Computed values

stannite-type AZTS, biaxially strained by +1.5% in the (001) plane | PET-OMAD-S (machine-learned potential) (remark: without LO-TO splitting) | highest zone-center phonon 319 cm-1